First-principles data

Within r²SCAN, Ag (space group Fm-3m) (remark: doubtful) is found to have a density of states N(E) averaged over approximately E_F ± 0.4 eV of 0.286 states/eV per atom.